First-principles data

When half-Heusler BiPtY is calculated with Meep, on r²SCAN, the wire-grid extinction ratio at 365 nm is 21.3 dB and the wire-grid transmittance at 365 nm is 66 %.

We ran r2SCAN on Cr₂Li₂O₇ (C2/c) and found that its magnetic moment is 0.00 μB per atom.

We ran r2SCAN on the (010) surface of ZrNbO4 (C2/m) and found that its surface energy is 0.84 J/m².

When Cr₂InKO₈ (C2/m) is calculated with r2SCAN, the formation energy is -1.93 eV per atom.

When CaB2C2 (I4/mcm) is calculated with DD-r²SCANH, the theoretical band gap is 0.98 eV.

We ran HSE06 on Fe₂Ca₁₁N₁₀ (Cm) and found that its theoretical band gap is 1.60 eV.

We ran r²SCAN with spin-orbit coupling on SnBeCu₂Te₄ (I4̄) and found that its linear coefficient of the conduction edge's spin splitting in r2SCAN is 0.59 eV Å, its share of Rashba's pattern in the conduction edge's spins in r2SCAN is 66 %, its share of the conduction edge's spins on one axis in r2SCAN is 79 %, its overall share of the conduction edge's spins on one axis in r2SCAN is 44 % and its valley splitting of the valence edge in r2SCAN is 0.000 meV.

When a Ni₂Y₆Li(101) slab (Immm) is calculated with r2SCAN, the surface energy is 1.00 J/m².